First-principles data

Sn$_{2}$GeSSe$_{5}$ in #8 was studied in HSE06@PBE, where its computed smallest direct gap equals 1.123 eV.
A Ti$_{\mathrm{Ta}}^{×}$ center in TiTaSi$_{4}$ in #22 (calculated in a cell of 36 atoms) was studied in r2SCAN meta-GGA, where its density of states within about 0.4 eV of the Fermi level equals 0.259 states/eV per atom.
Within PBE+D3, a Cd$_{\mathrm{Ga}}$ center (next to 1 Ga and 3 Se) in In$_{2}$Ga$_{2}$SSe$_{3}$ in #156 (sublattice concentration 1/8) (remark: doubtful: it includes the strain energy of another functional's geometry) is found to have a substitution energy of 0.81 eV.
Zn substituting for Ga in InGaSe3 in R32 (1 in 6) was studied in r2SCAN meta-GGA, where its substitution energy equals 0.71 eV.